## B1 lead monoselenide, Na interstitial
r2SCAN+rVV10 results
Bader charge of the Na atom (defect charge +1): 0.81 e